Calculated properties

We ran r2SCAN+rVV10//rev-vdW-DF2 on the reaction H2* → 2 H* on Ru(0001) precovered with 2.5 chd per nm² (1.59 nm² cell, chd: 1,3-cyclohexadiene) (remark: the same calculation in rev-vdW-DF2 missed its lab check on clean surfaces' barriers; the clean surface's cell may differ in width) and found that its TS energy shift, covered minus clean surface, gas-referenced is 0.25 eV.
We ran r2SCAN+rVV10//rev-vdW-DF2 on the reaction MoF5* + BH2* → MoF4* + BH2F* on Mo(110) precovered with 23.2 B per nm² (supercell area of 1.12 nm²) (remark: the same calculation in rev-vdW-DF2 missed its lab check on clean surfaces' barriers; the clean surface's value is doubtful; the barrier may be too low, as DFT didn't follow the whole path; only an estimate, as no saddle converged; further bonds break past the saddle) and found that its TS energy shift, covered minus clean surface, gas-referenced is 3.13 eV.